Ga2O3 (amorphous), Ga atom (bonded to 6 O at 1.93 to 2.22 Å), defect-free quenched configuration #3 by LAK on r²SCAN geometries (remark: such values missed their lab check; a learned potential made the glass) → ⁷¹Ga QCC (C_Q) -16.3 MHz
Σ27 (115)[1-10] symmetric tilt grain boundary in rock-salt TiC by LAK + Landauer transport (remark: the same calculation in r2SCAN missed its lab check on pure metals' clean boundaries) → specific resistance 19.0 fΩ m², mean electron reflection probability 85.8 %, conductance per area from the Landauer formula 0.04527 ×10¹⁵ S/m²
gas-phase dissociative electron attachment e⁻ + WOCl4(OMe2) → WCl4(OMe2) + O⁻ by r²SCAN-D4//ωB97X-D3(BJ) (remark: not checked against measurements) → thermodynamic threshold energy at 0 K 4.80 eV
a shorted capacitor of polar (Pca21) Hf0.5Zr0.5O2 (111) between Ru(0001) electrodes, 6 cation planes thick, ordered alloy, hcp Ru strained to fit the film, abrupt single-domain model, polarization counted from cubic fluorite, with Si in place of all the outermost cations at its top interface, polarized away from the top interface by PBEsol on r²SCAN+rVV10 geometries (remark: the same calculation in HSE06 missed its lab check; the film became distorted at an interface) → electron injection barrier at the electrode from which the polarization points away 1.41 eV, electron barrier height for polarization directed toward the interface 1.69 eV, p-type Schottky barrier with polarisation pointing away from the interface 2.52 eV, hole Schottky barrier height with polarization pointing toward the interface 2.24 eV
gas-phase dissociation AcOMe → CH3OCO + CH3, parent molecule: methyl acetate by B2GP-PLYP-D3(BJ)//ωB97X-D3(BJ) (remark: not checked against measurements) → bond dissociation energy at 0 K 3.93 eV
the aqueous equilibrium [SiO(OH)3]⁻ + C6H8O7 ⇌ [Si(C6H6O7)(OH)3]⁻ + H2O, ligand, in any protonation state: citrate by r²SCAN-D4/SMD//B3LYP-D4 with 12 explicit outer waters (remark: not checked against measurements, and ωB97M-V/SMD's mean absolute error on binding constants is 1.8 log units) → decimal logarithm of the equilibrium constant K at 25 °C 1.5
NO adsorbed on Si-terminated hexagonal MoSi2(10-11) by RPBE//rev-vdW-DF2 (remark: the same calculation in rev-vdW-DF2 missed its lab check on binding energies; some starts fell apart, so it may be short-lived) → harmonic ΔG_ads at 200 °C, 10 Pa -0.28 eV, harmonic ΔG_ads at 300 °C, 10 Pa -0.02 eV, harmonic ΔG_ads at 400 °C, 10 Pa 0.24 eV
bare Ru(0001) versus amorphous SiO2 with 4.1 OH per nm², initial uptake of RuO4 after the inhibitor trimethoxy(propyl)silane (100 Pa; a full layer wherever it stays), precursor at 10 Pa by transition-state theory on optB88-vdW//r²SCAN+rVV10 (no better than guessing on published processes) (remark: r2SCAN+rVV10 missed its lab check on sticking probabilities; first steps on ideal surfaces, not a film's selectivity; one patch of a glass that a learned potential made; the limits are for a further step that takes 1 s or no time; the slab has a lower form; this approach missed its lab check on selectivity; uptake on Ru(0001) may be too high) → lower limit of log10 of the uptake-rate ratio Ru(0001)/SiO2 at 150 °C 10.1, lower limit of log10 of the uptake-rate ratio Ru(0001)/SiO2 at 250 °C 6.8, lower limit of log10 of the uptake-rate ratio Ru(0001)/SiO2 at 350 °C 6.1, upper bound on log10 of the uptake-rate ratio, Ru(0001) to SiO2, at 150 °C 22.2, upper bound on log10 of the uptake-rate ratio, Ru(0001) to SiO2, at 250 °C 7.8, upper bound on log10 of the uptake-rate ratio, Ru(0001) to SiO2, at 350 °C 9.1
aqueous Si(OH)3-CH2SiH3 + H3O⁺ acid hydrolysis reaction (Si–C cleavage, cluster model of SiC or SiCO), no further explicit waters, etchant at 1 mol/L, direct path with no adduct by DLPNO-CCSD(T)/CBS//B3LYP-D4 plus ωB97M-V/SMD solvation (remark: this method missed its lab check; with so few waters the separated reactants lie too high, so the etchant seems too reactive) → ΔG(separated reactants → reactant complex) at 25 °C -0.4 kJ mol⁻¹, Gibbs energy at 25 °C of the hydrogen-transfer transition state TS1 with respect to the infinitely separated reactants 128.6 kJ mol⁻¹, Gibbs free energy of the intermediate (bond intact) relative to the separated reactants at 25 °C 88.6 kJ mol⁻¹, Gibbs energy of the second transition state relative to the separated reactants (Si-O forms and Si-C breaks, 25 °C) 98.0 kJ/mol, G_rel of the product complex (25 °C, reference: infinitely separated reactants) -28.5 kJ mol⁻¹
amorphous Ga-Zn oxide (Ga:Zn = 1:1), Ga atom (bonded to 4 O; 3.41 Å from the defect) at an O vacancy holding two H (charge 0; as two H on metals; the missing O was bonded to 2 Ga and 2 Zn; nearest metals Ga at 1.9 Å, Zn at 2.3 Å, Zn at 2.7 Å, Zn at 3.0 Å and Ga at 3.0 Å) by HSE06 on r²SCAN geometries (remark: such values missed their lab check; a learned potential made the glass) → ⁷¹Ga QCC (C_Q) 20.0 MHz
a-GaZnO (Ga:Zn = 5:1), O atom (of a hydroxyl; neighbours Ga at 1.88 Å (which has 4 O), Ga at 2.00 Å (5 O); H at 0.975 Å; 0.97 Å from the defect) at interstitial H (charge -1; as a hydroxyl; nearest metals Ga at 2.4 Å, Ga at 2.6 Å, Ga at 2.6 Å, Ga at 2.8 Å and Zn at 2.8 Å) by HSE06 ΔSCF on r²SCAN geometries (remark: a learned potential made the glass; it may ionize in a larger cell; metals trap two of the electrons, and in HSE06 such forms are almost never as stable as charge +1; includes a lasting rearrangement of the glass; without the cell's charged background, about 0.2 eV higher per unit of positive charge) → O 1s binding energy relative to the average for oxygen in the defect-free film 1.58 eV
rhombohedral perovskite LaAlO3, interstitial B (B_i) diffusion, path: the lowest for long-range travel within one plane, charge +3 by hybrid DFT (HSE06) (remark: rough, as the host's stress is far from linear; a rival form or path lies close; depends on the cell's size; not checked against measurements) → activation volume for migration (positive when the barrier increases with pressure) 3.9 Å^3, strain derivative of the migration barrier for biaxial strain in the (001) plane (tensile positive) 162 meV/%, minimum strain derivative of the migration barrier over orientations, uniaxial stress along [100] (tensile strain positive) -84 meV/%, maximum strain derivative of the migration barrier over orientations, uniaxial stress along [100] (tensile strain positive) 191 meV/%
In2O3:Si (Ia-3, 6.25% of In sites, [Si] = 1.9×10²¹ cm⁻³), periodic array of neutral dopants, site beside 6 O, at the undoped r2SCAN lattice, site symmetry -3 by DFT (r2SCAN) (remark: the same calculation in HSE06 missed its lab check; another form is close in energy, and other methods may prefer it) → Δm*_opt/m*_opt due to SOC (rigid-band undoped host, same electron count) 0.0 %
silicon (100) surface, 2×1 dimer reconstruction, with one hydrogen atom on each dimer atom, reaction SiH3Me → SiH2Me* + H* (opening one of the surface's Si-Si bonds; SiH3Me = methylsilane), 1.18 nm² periodic slab model by optB88-vdW//r²SCAN+rVV10 (remark: r2SCAN+rVV10 missed its lab check on barriers) → transition-state energy relative to the adsorbed state 2.17 eV, E_TS relative to the separated reactants 1.84 eV
gas-phase dissociative ionization e⁻ + HNsBu2 → CH3CH2CHNHCH(CH3)CH2CH3⁺ + CH3 + 2 e⁻, parent molecule: di-sec-butylamine by B2GP-PLYP-D3(BJ)//ωB97X-D3(BJ) (remark: this method's mean absolute error is over its lab check's limit) → thermodynamic threshold energy at 0 K 8.21 eV
a-InGaO (In:Ga = 1:2), O atom (bonded to 2 In and 1 Ga; to 2 In and 2 Ga without the defect; 3.16 Å from the defect) at an O vacancy (charge 0; the missing O was bonded to 4 Ga; nearest metals Ga at 1.8 Å, Ga at 2.1 Å, Ga at 2.3 Å, Ga at 2.3 Å and Ga at 3.2 Å) by DFT (r2SCAN) (remark: not checked against measurements; a learned potential made the glass; with the core hole its sign may differ) → O 1s BE shift (initial state only) vs. mean O BE of the defect-free film -0.35 eV, initial-state chemical shift of the O 1s XPS binding energy from the same atom's defect-free value -0.23 eV